At the r²SCAN level, rhombohedral MgCdZnSe$_{3}$ in No. 160 shows a lowest zone-centre optic mode frequency (negative when imaginary) of 35.83 cm^-1.

According to rVV10, monoclinic ordered Cd$_{0.25}$Hg$_{0.75}$O in No. 6 ((010) biaxial strain, ε = +2%) has a lowest zone-centre optic mode frequency (negative when imaginary) of 38.96 cm^-1.

According to BEEF-vdW, hexagonal SrPt$_{2}$Cu$_{3}$ in No. 191 has a lowest zone-centre optic mode frequency (negative when imaginary) of 67.96 cm^-1.

At the GGA-PBEsol level, orthorhombic Nb$_{2}$Pd$_{3}$ in No. 71 (+3% uniaxial deformation along [010], cell otherwise fixed) shows a lowest zone-centre optic mode frequency (negative when imaginary) of 80.31 cm^-1.

At the optPBE-vdW level, hexagonal ordered Hf$_{0.5}$Zr$_{0.5}$N in No. 194 shows a lowest zone-centre optic mode frequency (negative when imaginary) of 78.62 cm^-1.

According to HSE06, orthorhombic vanadium monoboride in No. 62 has a lowest zone-centre optic mode frequency (negative when imaginary) of 277.6 cm^-1.

At the HSE06 level, tetragonal RhCuAl$_{2}$ in No. 123 shows a lowest zone-centre optic mode frequency (negative when imaginary) of 104.4 cm^-1.

At the HSE06 level, trigonal RaMgPH in No. 156 shows a lowest zone-centre optic mode frequency (negative when imaginary) of 119.4 cm^-1.